r²SCAN+rVV10 run on trigonal ZnCdMgO3 (P3m1), neutral Zn on the Mg site, vs. pure elements, 24 atoms/cell (remark: doubtful: it includes the strain energy of another functional's geometry) finished: formation energy = 2.86 eV
MACE-MPA-0+D3(BJ) (machine-learned potential) run on rhombohedral Al2GaInO6 (R3), neutral vacant In site, vs. pure elements, 40 atoms/cell finished: formation energy = 7.83 eV
MACE-MPA-0+D3(BJ) (machine-learned potential) run on tetragonal ordered Hf0.75Ti0.25O2 (I-42m), neutral native O interstitial, vs. pure elements, 24 atoms/cell finished: formation energy = 1.99 eV
r2SCAN run on InGa3S4 (P3m1), neutral In vacancy, 32-atom cell, from the pure elements (remark: doubtful: it includes the strain energy of another functional's geometry) finished: formation energy = 3.54 eV
PET-OMat-S (machine-learned potential) run on monoclinic B2NP (Cm), neutral vacant B site (site 2 of 6), vs. pure elements, 24 atoms/cell finished: formation energy = 1.88 eV
r2SCAN run on orthorhombic AlGa2InSb4 (Pmm2), neutral Ga on the Sb site (next to 2 Al and 2 Ga), biaxially strained by -1.6% in the (001) plane (tetragonal {001}), cell of 32 atoms, relative to the elemental phases (remark: doubtful: it includes the strain energy of another functional's geometry) finished: formation energy = 1.62 eV
PBEsol run on rhombohedral Ga2In2PAs3 (R3m), neutral native As interstitial, vs. pure elements, 32 atoms/cell finished: formation energy = 2.57 eV
r2SCAN run on rhombohedral Si2CGe (R3m), neutral Ge on the Si site (next to 1 C), vs. pure elements, 28 atoms/cell finished: formation energy = 0.56 eV
PET-OMAD-S (machine-learned potential) run on Sc3In2N5 (C2/m), neutral Sc-on-In antisite, 30-atom cell, from the pure elements finished: formation energy = -4.57 eV
r2SCAN run on orthorhombic VTi2WO8 (Cmm2), neutral vacant Ti site (site 1 of 2), vs. pure elements, 24 atoms/cell (remark: doubtful: it includes the strain energy of another functional's geometry) finished: formation energy = 5.47 eV
rev-vdW-DF2 run on triclinic BiSbSeTe2 (P-1), neutral vacant Sb site, vs. pure elements, 30 atoms/cell finished: formation energy = 2.23 eV
PET-OMAD-S (machine-learned potential) run on monoclinic ZrHfSe2Te2 (Pm), neutral native Se interstitial, vs. pure elements, 24 atoms/cell (remark: doubtful: it includes the strain energy of another functional's geometry) finished: formation energy = 1.64 eV
PBE run on LaSi2TaO8 (I-4m2), neutral Si vacancy (site 1 of 2), 36-atom cell, from the pure elements (remark: doubtful: it includes the strain energy of another functional's geometry) finished: formation energy = 8.99 eV
PBE run on monoclinic ordered Ta0.5Nb0.5Al3 (C2/m), neutral Nb on the Al site (next to 8 Al, 3 Nb and 1 Ta), vs. pure elements, 24 atoms/cell finished: formation energy = 1.74 eV
PBE+D3(BJ) run on monoclinic Al3Ga2As3Sb2 (Cm), neutral vacant As site (site 3 of 3), vs. pure elements, 30 atoms/cell (remark: doubtful: it includes the strain energy of another functional's geometry) finished: formation energy = 2.72 eV
PBEsol run on hexagonal WNbS2Se2 (P-6m2), neutral W on the Nb site, vs. pure elements, 24 atoms/cell (remark: doubtful: it includes the strain energy of another functional's geometry) finished: formation energy = 0.64 eV